{"formula": "Sr(VO)2(PO4)2·4H2O", "sg": "Cc", "xc": "DFT-HSE06", "computed electronic band gap [eV]": 3.80}
{"formula": "C10H24Cl2GeP2", "sg": "C2/c", "xc": "DFT-HSE06", "computed electronic band gap [eV]": 4.83}
{"formula": "Mn2TaSe4", "sg": "P-1", "xc": "DFT-HSE06", "computed electronic band gap [eV]": 0.40}
{"formula": "BaCa3Al8", "sg": "R3m", "xc": "DFT-r2SCAN", "computed electronic band gap [eV]": 0.00}
{"formula": "MgNiGeO4", "sg": "Imma", "xc": "DFT-HSE06", "computed electronic band gap [eV]": 3.62}
{"formula": "EuPSe3", "sg": "P2_1/c", "xc": "DFT-HSE06", "computed electronic band gap [eV]": 2.15}
{"formula": "Ni3Pt", "sg": "P6_3/mmc", "xc": "DFT-HSE06", "computed electronic band gap [eV]": 0.00}
{"formula": "BaSrNi2P2", "sg": "P-3m1", "xc": "DFT-r2SCAN", "computed electronic band gap [eV]": 0.00}
{"formula": "CoPd12Au3", "sg": "P4/mmm", "xc": "DFT-r2SCAN", "computed electronic band gap [eV]": 0.00}
{"formula": "CrVMo2O6", "sg": "R3", "xc": "DFT-HSE06", "computed electronic band gap [eV]": 2.05}
{"formula": "HfFe4Ge2", "sg": "P4_2/mnm", "xc": "DFT-HSE06", "computed electronic band gap [eV]": 0.00}
{"formula": "C16H12F3NO2", "sg": "P-1", "xc": "DFT-HSE06", "computed electronic band gap [eV]": 2.45}
{"formula": "TlPdGaF6", "sg": "P312", "xc": "DFT-HSE06", "computed electronic band gap [eV]": 3.77}
{"formula": "Na2Li3TlBr6", "sg": "C2/m", "xc": "DFT-HSE06", "computed electronic band gap [eV]": 3.64}
{"formula": "CsRbAgBr4", "sg": "Cmcm", "xc": "DFT-HSE06", "computed electronic band gap [eV]": 0.00}
{"formula": "Ca4Te3S", "sg": "P2/c", "xc": "DFT-HSE06", "computed electronic band gap [eV]": 2.26}
{"formula": "NiAu2GaO4", "sg": "P-3m1", "xc": "DFT-HSE06", "computed electronic band gap [eV]": 0.00}
{"formula": "Mg3SeO6", "sg": "R-3", "xc": "DFT-HSE06", "computed electronic band gap [eV]": 4.61}
{"formula": "C14H12N4O3S", "sg": "P2_1", "xc": "DFT-HSE06", "computed electronic band gap [eV]": 2.94}
{"formula": "C4H4Cl6Ga2N2", "sg": "P2_1/c", "xc": "DFT-HSE06", "computed electronic band gap [eV]": 4.05}
{"formula": "C2H6AlCl3Te", "sg": "Pbcm", "xc": "DFT-HSE06", "computed electronic band gap [eV]": 4.96}
{"formula": "FrGdSe2", "sg": "R-3m", "xc": "DFT-HSE06", "computed electronic band gap [eV]": 2.60}
{"formula": "RbGaAl2I8", "sg": "P-3", "xc": "r2SCAN+rVV10", "computed electronic band gap [eV]": 3.08}
{"formula": "La5Ir2In", "sg": "I4/mcm", "xc": "DFT-r2SCAN", "computed electronic band gap [eV]": 0.00}